H3SiNMe2 adsorbed on the clean Ni(100) surface, coverage 1.04 per nm², reacted: split into SiC2H6N (on Ni) and 3 × H (on Ni), 3 Si-H bonds opened by r2SCAN+rVV10 => net Bader charge on the adsorbate's original atoms -0.17 e, work function change on adsorption -0.83 eV, magnitude of the adsorbate's Hirshfeld spin moment 0.13 μB
F2 adsorbed on bare β-Si3N4(0001), coverage 0.67 per nm², reacted: split into 2 × F (on Si), 1 F-F bond opened by r2SCAN+rVV10 (remark: the surface is metastable, as it has a lower form) => net Bader charge on the adsorbate's original atoms -1.73 e, vacuum level shift on adsorption 0.36 eV, magnitude of the adsorbate's Hirshfeld spin moment 0.00 μB